First-principles data

MgAl2Te4 (Aem2), (102) surface by r2SCAN+rVV10 (remark: may be polar) => surface energy 0.54 J m⁻²